Simulation summary

(C2H8N)2(Br2)Br2 (space group C2/m) / r²SCAN+rVV10 / magnetic moment 0.00 μB per atom
TlCoCl3 (space group P63/mmc) / r²SCAN+rVV10 / magnetic moment 0.00 μB per atom
NaLiGeF₆ (space group No. 163) / r²SCANh / magnetic moment 0.00 μB per atom
BaAl₂ (space group No. 141) / PBE / magnetic moment 0.00 μB per atom
Li₇PH₄ (space group No. 139) / r2SCAN / magnetic moment 0.00 μB per atom
Ti₂RuBeP₂ (space group No. 26) / r²SCAN+rVV10 / magnetic moment 0.00 μB per atom
SmPaO₄ (space group No. 141) / r2SCAN (remark: 4f moments left out) / magnetic moment 0.00 μB per atom
hexagonal GST-147 (space group No. 164) / rev-vdW-DF2 / magnetic moment 0.00 μB per atom
NdRe₂Si₂B (space group No. 123) / r2SCAN (remark: 4f moments left out) / magnetic moment 0.00 μB per atom
RuSe₂O₆ (space group No. 44) / r²SCAN+rVV10 / magnetic moment 0.00 μB per atom
Pd₃B (space group No. 62) / r2SCAN / magnetic moment 0.00 μB per atom
Ba₄Bi₂Te (space group No. 139) / r2SCAN / magnetic moment 0.00 μB per atom
Na₅Te₃ (space group No. 87) / r²SCAN+rVV10 / magnetic moment 0.00 μB per atom
K₇Mn₇Sb₃O₁₈ (space group No. 2) / r²SCAN+U / magnetic moment 0.00 μB per atom
ordered Cs₀.₅Rb₀.₅Cl (space group No. 166) / PBE / magnetic moment 0.00 μB per atom
barium hydroxychloride (Ba(OH)Cl) (space group No. 62) / r²SCAN+rVV10 / magnetic moment 0.00 μB per atom